Crystal; Symmetry; System; Functional; Energy relative to the P-6m2 ordering with 38% unlike pairs [meV per atom]
K3Cl2Br; P-6m2, no. 187; P-6m2-type order, 25% pairs of dissimilar atoms; PBE; -1.578